According to MACE-MPA-0 (machine-learned potential), V3Cr (space group Fm-3m, #225) has an alloy formation energy referenced to the Im-3m phases of vanadium and chromium of -36.61 meV atom⁻¹.